We ran PBEsol on rhombohedral Ir3RuS8 (No. 148) and found that its isotropic aggregate V_P is 6.214 km s⁻¹, its transverse elastic wave velocity in the polycrystal is 3.542 km s⁻¹ and its Debye temperature derived from elastic moduli is 475.3 K.
When HgZnCd2S4 (Amm2) is calculated with PBEsol, the isotropic aggregate V_P is 4.062 km s⁻¹, the transverse elastic wave velocity in the polycrystal is 1.893 km s⁻¹ and the Debye temperature derived from elastic moduli is 221.6 K.
We ran PBEsol on monoclinic AgAsLi2SSe3 (No. 8) and found that its isotropic aggregate V_P is 3.305 km s⁻¹, its transverse elastic wave velocity in the polycrystal is 1.525 km s⁻¹ and its Debye temperature derived from elastic moduli is 181.1 K.
When orthorhombic Ga4In8P3Sb9 (No. 42) is calculated with PET-OMAD-S (machine-learned potential), the isotropic aggregate V_P is 3.778 km s⁻¹, the transverse elastic wave velocity in the polycrystal is 2.018 km s⁻¹ and the Debye temperature derived from elastic moduli is 216.0 K.
We ran PBEsol on orthorhombic Ag5Ni2Pt (No. 65) and found that its isotropic aggregate V_P is 4.244 km s⁻¹, its transverse elastic wave velocity in the polycrystal is 1.970 km s⁻¹ and its Debye temperature derived from elastic moduli is 268.7 K.
We ran PBEsol on triclinic FeRuSc10 (No. 2) and found that its isotropic aggregate V_P is 5.327 km s⁻¹, its transverse elastic wave velocity in the polycrystal is 2.968 km s⁻¹ and its Debye temperature derived from elastic moduli is 356.8 K.
We ran PBEsol on orthorhombic NbNi2Ta (No. 74) and found that its isotropic aggregate V_P is 5.288 km s⁻¹, its transverse elastic wave velocity in the polycrystal is 2.572 km s⁻¹ and its Debye temperature derived from elastic moduli is 356.2 K.
When Sr2CrNbO6 (Fm-3m) is calculated with MACE-MPA-0 (machine-learned potential) (remark: not the ground state), the isotropic aggregate V_P is 7.228 km s⁻¹, the transverse elastic wave velocity in the polycrystal is 4.072 km s⁻¹ and the Debye temperature derived from elastic moduli is 575.0 K.
When triclinic Al4As2GaN3 (No. 1) is calculated with PBEsol, the isotropic aggregate V_P is 7.105 km s⁻¹, the transverse elastic wave velocity in the polycrystal is 3.951 km s⁻¹ and the Debye temperature derived from elastic moduli is 537.3 K.
When cubic Hf3NZr (No. 221) is calculated with SevenNet-0 (machine-learned potential), the isotropic aggregate V_P is 4.784 km s⁻¹, the transverse elastic wave velocity in the polycrystal is 2.003 km s⁻¹ and the Debye temperature derived from elastic moduli is 252.8 K.
When BeTe (F-43m) is calculated with MACE-MPA-0 (machine-learned potential), the isotropic aggregate V_P is 4.871 km s⁻¹, the transverse elastic wave velocity in the polycrystal is 2.780 km s⁻¹ and the Debye temperature derived from elastic moduli is 322.6 K.
We ran r2SCAN on orthorhombic GdIr2Ti2 (No. 69) and found that its isotropic aggregate V_P is 4.273 km s⁻¹, its transverse elastic wave velocity in the polycrystal is 1.791 km s⁻¹ and its Debye temperature derived from elastic moduli is 224.7 K.
When rock-salt ScS (Fm-3m) is calculated with PET-OMat-S (machine-learned potential), the isotropic aggregate V_P is 6.471 km s⁻¹, the transverse elastic wave velocity in the polycrystal is 3.329 km s⁻¹ and the Debye temperature derived from elastic moduli is 425.1 K.
When orthorhombic GdNi4Si (No. 65) is calculated with r2SCAN, the isotropic aggregate V_P is 5.555 km s⁻¹, the transverse elastic wave velocity in the polycrystal is 2.960 km s⁻¹ and the Debye temperature derived from elastic moduli is 414.2 K.
We ran PBEsol on HfZrTi2As2 (Cmcm) and found that its isotropic aggregate V_P is 5.498 km s⁻¹, its transverse elastic wave velocity in the polycrystal is 3.015 km s⁻¹ and its Debye temperature derived from elastic moduli is 389.1 K.
We ran PBEsol on monoclinic Li2MgNa2Te4Zn (No. 8) and found that its isotropic aggregate V_P is 3.273 km s⁻¹, its transverse elastic wave velocity in the polycrystal is 1.823 km s⁻¹ and its Debye temperature derived from elastic moduli is 202.6 K.
When monoclinic CdMgO8Si2Zn2 (No. 6) is calculated with PBEsol, the isotropic aggregate V_P is 7.144 km s⁻¹, the transverse elastic wave velocity in the polycrystal is 3.643 km s⁻¹ and the Debye temperature derived from elastic moduli is 573.6 K.
When tetragonal As5B4In4P2Sb (No. 121) is calculated with PET-OMAD-S (machine-learned potential), the isotropic aggregate V_P is 4.944 km s⁻¹, the transverse elastic wave velocity in the polycrystal is 2.693 km s⁻¹ and the Debye temperature derived from elastic moduli is 328.9 K.
We ran PBEsol on monoclinic Na2SSbScSe3 (No. 6) and found that its isotropic aggregate V_P is 4.334 km s⁻¹, its transverse elastic wave velocity in the polycrystal is 2.521 km s⁻¹ and its Debye temperature derived from elastic moduli is 291.7 K.
We ran PBEsol on monoclinic Li2MgSSe3Zr (No. 6) and found that its isotropic aggregate V_P is 4.635 km s⁻¹, its transverse elastic wave velocity in the polycrystal is 2.710 km s⁻¹ and its Debye temperature derived from elastic moduli is 333.5 K.
When monoclinic Cd2Na2Rb2Se3Te (No. 6) is calculated with PBEsol, the isotropic aggregate V_P is 2.384 km s⁻¹, the transverse elastic wave velocity in the polycrystal is 1.144 km s⁻¹ and the Debye temperature derived from elastic moduli is 122.2 K.
When Al5InAs6 (P31m) is calculated with r2SCAN, the isotropic aggregate V_P is 5.579 km s⁻¹, the transverse elastic wave velocity in the polycrystal is 3.162 km s⁻¹ and the Debye temperature derived from elastic moduli is 364.5 K.
We ran WC on cubic INaO6Sr2 (No. 225) and found that its isotropic aggregate V_P is 5.807 km s⁻¹, its transverse elastic wave velocity in the polycrystal is 3.417 km s⁻¹ and its Debye temperature derived from elastic moduli is 473.2 K.
We ran PBEsol on orthorhombic Al3Ir6Rh6Ti (No. 42) and found that its isotropic aggregate V_P is 5.524 km s⁻¹, its transverse elastic wave velocity in the polycrystal is 2.881 km s⁻¹ and its Debye temperature derived from elastic moduli is 400.4 K.
When cubic MnZn4Zr (No. 216) is calculated with LDA, the isotropic aggregate V_P is 5.531 km s⁻¹, the transverse elastic wave velocity in the polycrystal is 3.117 km s⁻¹ and the Debye temperature derived from elastic moduli is 431.9 K.
We ran PBEsol on Co5CuAl6 (Cmmm) and found that its isotropic aggregate V_P is 6.729 km s⁻¹, its transverse elastic wave velocity in the polycrystal is 3.546 km s⁻¹ and its Debye temperature derived from elastic moduli is 522.8 K.
When Al3Ga3N5P (P1) is calculated with PET-OMat-S+D3(BJ) (machine-learned potential), the isotropic aggregate V_P is 7.933 km s⁻¹, the transverse elastic wave velocity in the polycrystal is 4.557 km s⁻¹ and the Debye temperature derived from elastic moduli is 654.2 K.
When YMnAl3 (Pm-3m) is calculated with PET-OMat-S (machine-learned potential), the isotropic aggregate V_P is 5.910 km s⁻¹, the transverse elastic wave velocity in the polycrystal is 3.304 km s⁻¹ and the Debye temperature derived from elastic moduli is 411.7 K.
We ran r2SCAN on monoclinic Ni2SSe2Sn (No. 12) and found that its isotropic aggregate V_P is 4.005 km s⁻¹, its transverse elastic wave velocity in the polycrystal is 2.134 km s⁻¹ and its Debye temperature derived from elastic moduli is 268.7 K.
We ran PBEsol on orthorhombic InNi6PdSbSn3 (No. 25) and found that its isotropic aggregate V_P is 4.574 km s⁻¹, its transverse elastic wave velocity in the polycrystal is 2.080 km s⁻¹ and its Debye temperature derived from elastic moduli is 275.4 K.
We ran MACE-MPA-0+D3(BJ) (machine-learned potential) on triclinic AsB4Ga2In2P7 (No. 1) and found that its isotropic aggregate V_P is 5.763 km s⁻¹, its transverse elastic wave velocity in the polycrystal is 2.974 km s⁻¹ and its Debye temperature derived from elastic moduli is 389.3 K.
We ran PET-OMat-S (machine-learned potential) on cubic AuSbSn (No. 198) and found that its isotropic aggregate V_P is 3.143 km s⁻¹, its transverse elastic wave velocity in the polycrystal is 1.286 km s⁻¹ and its Debye temperature derived from elastic moduli is 146.9 K.